{"formula": "Rh₄Co₅", "sg": "I4/mmm", "xc": "PBEsol+DMFT", "largest long-lived d-shell local moment in the paramagnetic state [Bohr magnetons]": 1.035, "largest instantaneous d-shell moment m_inst [Bohr magnetons]": 1.738, "quasi-particle mass in units of the bare band mass": 2.224}
{"formula": "Cu₃InO₆", "sg": "Cmmm", "case": "Cd_Cu defect (4-fold site), substitution level 1/9", "xc": "PBEsol+DMFT", "largest long-lived d-shell local moment in the paramagnetic state [Bohr magnetons]": 0.374, "largest instantaneous d-shell moment m_inst [Bohr magnetons]": 0.997}
{"formula": "HfCoNi₄", "sg": "F-43m", "xc": "PBEsol+DMFT", "largest long-lived d-shell local moment in the paramagnetic state [Bohr magnetons]": 1.572, "largest instantaneous d-shell moment m_inst [Bohr magnetons]": 1.831}
{"formula": "cubic CuRh₂O₄", "case": "P_O defect, substitution level 1/16", "xc": "PBEsol+DMFT", "largest long-lived d-shell local moment in the paramagnetic state [Bohr magnetons]": 0.198, "largest instantaneous d-shell moment m_inst [Bohr magnetons]": 1.261}
{"formula": "RuIrO4", "sg": "I41md", "case": "neutral Ru vacancy, 24-atom cell", "xc": "PBEsol+DMFT", "largest long-lived d-shell local moment in the paramagnetic state [Bohr magnetons]": 0.723, "largest instantaneous d-shell moment m_inst [Bohr magnetons]": 1.753}
{"formula": "ScCoGa₃", "sg": "Pm-3m", "case": "Si_Ga defect (14-fold site), substitution level 1/18", "xc": "PBEsol+DMFT", "largest long-lived d-shell local moment in the paramagnetic state [Bohr magnetons]": 0.209, "largest instantaneous d-shell moment m_inst [Bohr magnetons]": 1.407}
{"formula": "VZnGa2", "sg": "I-4m2", "xc": "PBEsol+DMFT", "largest long-lived d-shell local moment in the paramagnetic state [Bohr magnetons]": 0.468, "largest instantaneous d-shell moment m_inst [Bohr magnetons]": 1.989, "quasi-particle mass in units of the bare band mass": 1.431}
{"formula": "GaS", "sg": "R-3m", "case": "Cr substituting for S, 7.14% Cr", "xc": "PBEsol+DMFT", "largest long-lived d-shell local moment in the paramagnetic state [Bohr magnetons]": 4.434, "largest instantaneous d-shell moment m_inst [Bohr magnetons]": 4.504}
{"formula": "LuFe₂Si₂", "sg": "I4/mmm", "case": "neutral V_Si defect, 25-atom supercell", "xc": "PBEsol+DMFT", "largest long-lived d-shell local moment in the paramagnetic state [Bohr magnetons]": 1.154, "largest instantaneous d-shell moment m_inst [Bohr magnetons]": 2.030}
{"formula": "MoVSe₃Te", "sg": "P3m1", "case": "Fe_V defect, substitution level 1/4", "xc": "PBEsol+DMFT", "largest long-lived d-shell local moment in the paramagnetic state [Bohr magnetons]": 0.317, "largest instantaneous d-shell moment m_inst [Bohr magnetons]": 1.855}
{"formula": "L10 NiFe", "sg": "P4/mmm", "case": "Au substituting for Ni, 1 in 16", "xc": "PBEsol+DMFT", "largest long-lived d-shell local moment in the paramagnetic state [Bohr magnetons]": 2.306, "largest instantaneous d-shell moment m_inst [Bohr magnetons]": 2.619}
{"formula": "TiV₅Sn₂O₂", "sg": "Amm2", "xc": "PBEsol+DMFT", "largest long-lived d-shell local moment in the paramagnetic state [Bohr magnetons]": 0.384, "largest instantaneous d-shell moment m_inst [Bohr magnetons]": 1.919, "quasi-particle mass in units of the bare band mass": 1.413}
{"formula": "MnGaSi", "sg": "I4/mmm", "case": "neutral V_Ga defect, 30-atom supercell", "xc": "PBEsol+DMFT", "largest long-lived d-shell local moment in the paramagnetic state [Bohr magnetons]": 0.366, "largest instantaneous d-shell moment m_inst [Bohr magnetons]": 1.867}
{"formula": "Zr₂Ti₃CrN₆", "sg": "C2/m", "case": "neutral V_Ti defect (site 1 of 2), 24-atom supercell", "xc": "PBEsol+DMFT", "largest long-lived d-shell local moment in the paramagnetic state [Bohr magnetons]": 2.108, "largest instantaneous d-shell moment m_inst [Bohr magnetons]": 2.567}
{"formula": "YCo4Ni8", "sg": "C2/m", "xc": "PBEsol+DMFT", "largest long-lived d-shell local moment in the paramagnetic state [Bohr magnetons]": 0.920, "largest instantaneous d-shell moment m_inst [Bohr magnetons]": 1.618}
{"formula": "Ta₂MnFe(110)", "sg": "P4/mmm", "case": "8.6 Å thick film", "xc": "PBEsol+DMFT", "largest long-lived d-shell local moment in the paramagnetic state [Bohr magnetons]": 1.285, "largest instantaneous d-shell moment m_inst [Bohr magnetons]": 2.344, "quasi-particle mass in units of the bare band mass": 1.712}